Simulation summary

Task: estimate the GGA-PBEsol result for a (001) film of Pd4Ni (about 9 Å thick ({100} on the underlying cubic axes), with Au for the outermost Pd).
Answer: density of states within about 0.2 eV of the Fermi level 0.914 states/eV per atom, spin polarisation near the Fermi level -58.52 % and largest spin moment on one atom 0.876 μB

Q: What does r²SCAN give for a (110) surface slab of MgScAu2 (approximately 9 Å thick, with Cu on the outermost Au sites)?
A: The density of states within about 0.2 eV of the Fermi level is 0.559 states/eV per atom.

Q: What does r²SCAN give for the (100) surface of sodium ozonide (Imm2, orthorhombic) (film thickness 9.3 Å) (remark: doubtful: the cells may differ in a second way, such as a distortion that only some of them made, so their differences needn't come from the stated change)?
A: The density of states within about 0.2 eV of the Fermi level is 0.447 states/eV per atom.

Task: estimate the r²SCAN result for a (10-10) surface slab of ScPd2Sn (~12 Å thick, indexed on the ordered crystal's axes, outermost Pd replaced by Pt).
Answer: density of states within about 0.2 eV of the Fermi level 0.621 states/eV per atom

Q: What does GGA-PBEsol give for a (100) film of WPt2Ni (about 10 Å thick ({110} on the underlying tetragonal axes))?
A: The density of states within about 0.2 eV of the Fermi level is 0.745 states/eV per atom.

Q: What does GGA-PBEsol give for the (010) surface of CrCo5 (Amm2, orthorhombic) (film thickness 3.7 Å) (remark: doubtful)?
A: The density of states within about 0.2 eV of the Fermi level is 1.401 states/eV per atom, the spin polarisation near the Fermi level is -53.04 % and the largest spin moment on one atom is 1.904 μB.

Task: estimate the r²SCAN result for the (010) surface of Bi2InSbTe6 (Imm2, orthorhombic) (film thickness 9.5 Å).
Answer: density of states within about 0.2 eV of the Fermi level 0.533 states/eV per atom

Q: What does v2-sregTM give for the (0001) surface of MgNi3 (P63/mmc, hexagonal) (film thickness 8.2 Å)?
A: The density of states within about 0.2 eV of the Fermi level is 0.894 states/eV per atom, the spin polarisation near the Fermi level is -59.97 % and the largest spin moment on one atom is 0.543 μB.

Q: What does mBEEF give for the (10-10) surface of NbMo2 (P-3m1) (15.5 Å film)?
A: The density of states within about 0.2 eV of the Fermi level is 0.660 states/eV per atom.

Q: What does optPBE-vdW give for the (110) surface of Co2PtCu2 (Immm, orthorhombic) (film thickness 8.4 Å)?
A: The density of states within about 0.2 eV of the Fermi level is 0.968 states/eV per atom, the spin polarisation near the Fermi level is -62.41 % and the largest spin moment on one atom is 1.734 μB.

Task: estimate the HSE result for the (11-20) surface of Hf4AuZnN2 (P-6m2) (4.8 Å film).
Answer: density of states within about 0.2 eV of the Fermi level 0.502 states/eV per atom

Task: estimate the r²SCAN+rVV10 result for the (110) surface of V3Fe2 (P4/mmm) (8.1 Å film) (remark: doubtful).
Answer: density of states within about 0.2 eV of the Fermi level 0.887 states/eV per atom, spin polarisation near the Fermi level -10.83 % and largest spin moment on one atom 2.652 μB

Task: estimate the DFT-LDA result for the (11-20) surface of NbPtGe (P-6m2) (6.5 Å film).
Answer: density of states within about 0.2 eV of the Fermi level 0.896 states/eV per atom

Q: What does GGA-PBEsol give for the (0001) surface of Pd3Ni (P63/mmc, hexagonal) (film thickness 4.4 Å)?
A: The density of states within about 0.2 eV of the Fermi level is 1.689 states/eV per atom, the spin polarisation near the Fermi level is -68.35 % and the largest spin moment on one atom is 1.046 μB.

Q: What does r²SCAN give for the (100) surface of Pd2Ni2Zn3 (R-3m, rhombohedral) (film thickness 10.0 Å)?
A: The density of states within about 0.2 eV of the Fermi level is 0.520 states/eV per atom.

Q: What does HISS give for the (101) surface of B11 TiAg (P4/nmm, tetragonal) (film thickness 10.8 Å) (remark: doubtful)?
A: The density of states within about 0.2 eV of the Fermi level is 0.452 states/eV per atom.